DFT results

crystal  space group  theory  remark  energy relative to the Cmc21 phase [meV atom⁻¹]
SnO  F-43m  LDA  doubtful: it includes the strain energy of another functional's geometry  388.1
PdBi  Pm-3m  PBEsol  doubtful: it includes the strain energy of another functional's geometry  72.19